First-principles data

r²SCAN+rVV10 run on Ti₄N [No. 65] finished: density of states within about 0.4 eV of the Fermi level = 0.745 states/eV per atom
HSEsol run on Sc₄As₃Te [No. 194] finished: density of states within about 0.4 eV of the Fermi level = 0.231 states/eV per atom